wurtzite aluminum nitride, substitutional cadmium impurity at the aluminum site, charge +1, spin 1, about C1 symmetry, nucleus: Al with 4 N at 1.87 to 1.89 Å, 1.89 Å from the atom with the most spin, the lower in isotropic coupling's size of 2 such
functional: DD-PBE0 on HSE06 geometries
remark: the isotropic part lacks core polarization
isotropic hyperfine parameter a for ²⁷Al: -10.8 MHz
b(²⁷Al) = (A$_{∥}$ − A$_{iso}$)/2: 0.29 MHz